{"compound": "ordered Ta0.5Nb0.5VO3", "space_group": "R3", "method": "r2SCAN+U", "effective mass of electrons in the (001) plane [m₀]": 5.6, "me*[001] [m₀]": 2.5}
{"compound": "BaPdSc2Se4", "space_group": "Cmcm", "method": "r2SCAN", "me* along a [m₀]": 0.52, "me* along b [m₀]": 2.2, "me*[001] [m₀]": 2.9}
{"compound": "Rb2Na3ReO6", "space_group": "C2/m", "method": "r2SCAN", "effective mass of electrons at an angle of 6° to [101] [m₀]": 1.1, "me* along b [m₀]": 2.5, "effective electron mass m*e (∥ [10−1]) [m₀]": 4.3}
{"compound": "Tl4TeCl2", "space_group": "I-42d", "method": "r2SCAN+rVV10", "effective mass of electrons in the (001) plane [m₀]": 0.32, "me*[001] [m₀]": 0.38}
{"compound": "Ga2Te2S", "space_group": "Cc", "method": "r2SCAN+rVV10", "me* (8° from a*) [m₀]": 0.30, "electron effective mass me* at 8° from c [m₀]": 0.42, "me* along b [m₀]": 0.51}
{"compound": "BaLa2Se4", "space_group": "I-42d", "method": "r2SCAN+rVV10", "effective mass of electrons in the (001) plane [m₀]": 0.73, "me*[001] [m₀]": 0.85}
{"compound": "Na2CuMnBr6", "space_group": "P1", "method": "r2SCAN+U+rVV10", "effective mass of electrons at an angle of 14° to [1−10] [m₀]": 13, "effective mass of electrons at an angle of 8° to [110] [m₀]": 44}
{"compound": "TlPdPaSe3", "space_group": "Cmcm", "method": "r2SCAN+rVV10", "me* along a [m₀]": 4.5, "me* along b [m₀]": 39}